Computed values

TASK on r2SCAN geometries gives InSb (F-43m) with O replacing 1.56% of the Sb atoms (2.3×10²⁰ cm⁻³) (neutral dopants in a periodic supercell, lattice constants fixed at the undoped r2SCAN+rVV10 values, without SOC) (remark: not checked against measurements) a ΔE_VBM (doped minus undoped, host cores aligned) of -0.036 eV, a spectral weight retained by the valence band edge of 93 % and a proportion of the VBM wavefunction residing on O of 0.4 %.
LAK on r2SCAN geometries predicts that GaSb (F-43m) with O replacing 1.56% of the Sb atoms (2.7×10²⁰ cm⁻³) (dopants neutral and periodically arranged, cell fixed at undoped r2SCAN+rVV10, Wyckoff site symmetry 3m, no SOC) (remark: not checked against measurements; another form is close in energy, and other methods may prefer it) has a ΔE_VBM (doped minus undoped, host cores aligned) of -0.047 eV, a spectral weight retained by the valence band edge of 92 % and a proportion of the VBM wavefunction residing on O of 0.4 %.
TASK on r2SCAN geometries predicts that AlN (P63mc) with Sc on 2.78% of the Al sites (1.3×10²¹ cm⁻³) (periodic array of neutral dopants, at the undoped r2SCAN lattice, no spin-orbit coupling) (remark: not checked against measurements) has a ΔE_VBM (doped minus undoped, host cores aligned) of -0.050 eV, a spectral weight retained by the valence band edge of 99 %, a proportion of the VBM wavefunction residing on Sc of 1.1 %, an E_C(doped) − E_C(undoped) with the host cores aligned of 0.007 eV, a retained spectral weight at the conduction band minimum (CBM) of 98 % and a Sc character of the CBM of 0.6 %.
LAK on r2SCAN geometries gives cerium-doped cubic SrTiO3 (space group Pm-3m), 3.7% Ti-site substitution, 6.2×10²⁰ cm⁻³ (non-SOC calculation, ordered array of neutral impurities, host at its undoped r2SCAN lattice constants) (remark: not checked against measurements; forms that distort the whole host were lower) a ΔE_VBM (doped minus undoped, host cores aligned) of -0.027 eV, a spectral weight retained by the valence band edge of 99 %, a proportion of the VBM wavefunction residing on Ce of 0.0 %, an E_C(doped) − E_C(undoped) with the host cores aligned of 0.027 eV, a retained spectral weight at the conduction band minimum (CBM) of 82 % and a Ce character of the CBM of 0.1 %.
r2SCAN on r2SCAN+rVV10 geometries predicts that 2H-MoTe2:Sb (P63/mmc, [Sb] = 5.4×10²⁰ cm⁻³, 2.08% of Te sites) (bulk layered compound, periodic impurities in the neutral charge state, lattice vectors from r2SCAN+rVV10 before doping, SOC off) (remark: not checked against measurements) has a ΔE_VBM (doped minus undoped, host cores aligned) of 0.074 eV, a spectral weight retained by the valence band edge of 89 %, a proportion of the VBM wavefunction residing on Sb of 5.3 %, an E_C(doped) − E_C(undoped) with the host cores aligned of 0.022 eV, a retained spectral weight at the conduction band minimum (CBM) of 99 % and a Sb character of the CBM of 0.4 %.
HSE06 on r2SCAN geometries predicts that GaP (F-43m) with Cd on 6.25% of the Ga sites (1.5×10²¹ cm⁻³) (periodic array of neutral dopants, at the undoped r2SCAN lattice, no spin-orbit coupling) (remark: not checked against measurements) has a ΔE_VBM (doped minus undoped, host cores aligned) of 0.195 eV, a spectral weight retained by the valence band edge of 91 %, a proportion of the VBM wavefunction residing on Cd of 4.4 %, an E_C(doped) − E_C(undoped) with the host cores aligned of 0.109 eV, a retained spectral weight at the conduction band minimum (CBM) of 96 % and a Cd character of the CBM of 2.5 %.
LAK on r2SCAN geometries gives anatase TiO2 (I41/amd) with a 1.56% Sn fraction on the Ti sublattice (4.6×10²⁰ cm⁻³) (non-SOC calculation, ordered array of neutral impurities, host at its undoped r2SCAN lattice constants) (remark: not checked against measurements) a ΔE_VBM (doped minus undoped, host cores aligned) of -0.005 eV, a spectral weight retained by the valence band edge of 100 %, a proportion of the VBM wavefunction residing on Sn of 0.0 %, an E_C(doped) − E_C(undoped) with the host cores aligned of 0.023 eV, a retained spectral weight at the conduction band minimum (CBM) of 97 % and a Sn character of the CBM of 0.0 %.
r2SCAN on r2SCAN+rVV10 geometries gives 2H-MoSe2:V (P63/mmc, [V] = 6.7×10²⁰ cm⁻³, 4.17% of Mo sites) (bulk layered compound, periodic impurities in the neutral charge state, lattice vectors from r2SCAN+rVV10 before doping, SOC off) (remark: not checked against measurements) a ΔE_VBM (doped minus undoped, host cores aligned) of 0.076 eV, a spectral weight retained by the valence band edge of 96 %, a proportion of the VBM wavefunction residing on V of 6.0 %, an E_C(doped) − E_C(undoped) with the host cores aligned of 0.038 eV, a retained spectral weight at the conduction band minimum (CBM) of 99 % and a V character of the CBM of 1.5 %.
LAK on r2SCAN geometries gives Si3Ge (P-4m2) with S on 2.08% of the Si sites (7.5×10²⁰ cm⁻³) (ordered alloy, periodic array of neutral dopants, site beside 2 Si and 2 Ge, at the undoped r2SCAN lattice, site symmetry mm2, no spin-orbit coupling) (remark: not checked against measurements; another form is close in energy, and other methods may prefer it; its carriers are neither clearly free nor bound) a ΔE_VBM (doped minus undoped, host cores aligned) of -0.102 eV, a spectral weight retained by the valence band edge of 95 %, a proportion of the VBM wavefunction residing on S of 1.8 %, an E_C(doped) − E_C(undoped) with the host cores aligned of -0.086 eV, a retained spectral weight at the conduction band minimum (CBM) of 91 % and a S character of the CBM of 4.1 %.
TASK on r2SCAN geometries predicts that cubic BN (F-43m) with Se/(Se+N) = 1.56% (1.3×10²¹ cm⁻³) (non-SOC calculation, ordered array of neutral impurities, host at its undoped r2SCAN lattice constants) (remark: not checked against measurements) has a ΔE_VBM (doped minus undoped, host cores aligned) of 0.093 eV, a spectral weight retained by the valence band edge of 92 %, a proportion of the VBM wavefunction residing on Se of 6.1 %, an E_C(doped) − E_C(undoped) with the host cores aligned of -0.149 eV, a retained spectral weight at the conduction band minimum (CBM) of 99 % and a Se character of the CBM of 3.6 %.
LAK on r2SCAN geometries predicts that α-Ga2O3 (R-3c) with Sb on 3.12% of the Ga sites (1.3×10²¹ cm⁻³) (periodic array of neutral dopants, at the undoped r2SCAN lattice, no spin-orbit coupling) (remark: not checked against measurements) has a ΔE_VBM (doped minus undoped, host cores aligned) of -0.016 eV, a spectral weight retained by the valence band edge of 95 % and a proportion of the VBM wavefunction residing on Sb of 0.5 %.
TASK on r2SCAN geometries gives InP (F-43m) with C replacing 1.56% of the In atoms (3.1×10²⁰ cm⁻³) (dopants neutral and periodically arranged, cell fixed at undoped r2SCAN+rVV10, Wyckoff site symmetry 3m, no SOC) (remark: not checked against measurements; another form is close in energy, and other methods may prefer it) a ΔE_VBM (doped minus undoped, host cores aligned) of -0.004 eV, a spectral weight retained by the valence band edge of 81 %, a proportion of the VBM wavefunction residing on C of 0.8 % and a valence band edge spin splitting (minority minus majority) of 0.027 eV.
r2SCAN on r2SCAN+rVV10 geometries gives γ-InSe (R3m) with Ge on 6.25% of the In sites (1.1×10²¹ cm⁻³) (bulk layered crystal, periodic array of neutral dopants, site beside 3 Se and 1 In (in its layer's upper half, along z), at the undoped r2SCAN+rVV10 lattice, site symmetry 3m, no spin-orbit coupling) (remark: not checked against measurements; another form is close in energy, and other methods may prefer it; its carriers are neither clearly free nor bound) a ΔE_VBM (doped minus undoped, host cores aligned) of -0.039 eV, a spectral weight retained by the valence band edge of 99 % and a proportion of the VBM wavefunction residing on Ge of 1.2 %.
r2SCAN predicts that SnO2 (P42/mnm) with Se on 4.17% of the Sn sites (1.1×10²¹ cm⁻³) (periodic array of neutral dopants, at the undoped r2SCAN lattice, no spin-orbit coupling) (remark: not checked against measurements) has a ΔE_VBM (doped minus undoped, host cores aligned) of 0.005 eV, a spectral weight retained by the valence band edge of 100 % and a proportion of the VBM wavefunction residing on Se of 0.0 %.
HSE06 on r2SCAN+rVV10 geometries gives 2H-MoSe2:Si (P63/mmc, [Si] = 6.7×10²⁰ cm⁻³, 2.08% of Se sites) (bulk layered compound, periodic impurities in the neutral charge state, lattice vectors from r2SCAN+rVV10 before doping, SOC off) (remark: not checked against measurements) a ΔE_VBM (doped minus undoped, host cores aligned) of -0.049 eV, a spectral weight retained by the valence band edge of 91 %, a proportion of the VBM wavefunction residing on Si of 0.7 %, an E_C(doped) − E_C(undoped) with the host cores aligned of 0.018 eV, a retained spectral weight at the conduction band minimum (CBM) of 95 % and a Si character of the CBM of 0.2 %.
TASK on r2SCAN geometries gives InGaZnO4 (R3m) with Sn on 25% of the Zn sites (3.1×10²¹ cm⁻³) (crystal with Ga and Zn in separate layers, periodic array of neutral dopants, at the undoped r2SCAN lattice, site symmetry m, no spin-orbit coupling) (remark: not checked against measurements; the host is distorted throughout the cell; another form is close in energy, and other methods may prefer it) a ΔE_VBM (doped minus undoped, host cores aligned) of -0.309 eV, a spectral weight retained by the valence band edge of 56 % and a proportion of the VBM wavefunction residing on Sn of 0.7 %.